Simulation summary

Q: What does DFT-r2SCAN give for an O atom (bonded to 1 In and 2 Ga; 3.00 Å from the defect) at interstitial H (charge +1; as a hydroxyl; nearest metals Ga at 2.3 Å, Ga at 2.4 Å, In at 2.5 Å, Ga at 3.0 Å and In at 3.0 Å) in amorphous InGaO_x (In/Ga = 1/2) (remark: such values missed their lab check; a learned potential made the glass)?
A: The C_Q (e²qQ/h) of ¹⁷O is 4.98 MHz and the EFG tensor asymmetry is 0.52.

Task: estimate the DFT-PBEsol result for the band of the rock of CH3 bonded to Si (mixed with the antisymmetric Si-C stretch of CH3 bonded to Si; the 2nd highest in wavenumber of 3 such; 2 modes per cell) at the reacting site after the step N-H* + SiMe3(NMe2) → N-SiMe3* + HNMe2 on Si(100)-(2×1), with one NH2 and one H on each dimer, and every NH2 on the same side of the row (1.2 nm² cell) (remark: the product may have lower forms).
Answer: mean harmonic wavenumber weighted by IR intensity 733 cm^-1

Q: What does r2SCAN+rVV10 on rescaled r2SCAN geometries give for He_i diffusion in tetragonal TiAlN2 [I41/amd] (remark: not checked against measurements)?
A: The migration barrier for 3D diffusion without ZPE correction is 0.38 eV and the 3D diffusion barrier with r2SCAN zero-point correction is 0.35 eV.

Q: What does r2SCAN+rVV10 on r2SCAN geometries give for sp²-bonded a-BN with one extra Sb atom (charge 0, mean over cells' lowest sites) (remark: not checked against measurements; the glass is a bond-switching model; the guest binds to a flaw of the glass in some cells; the glass settled further in some cells)?
A: The incorporation energy with respect to bulk Sb is 0.86 eV and the insertion energy relative to an isolated Sb atom is -1.93 eV.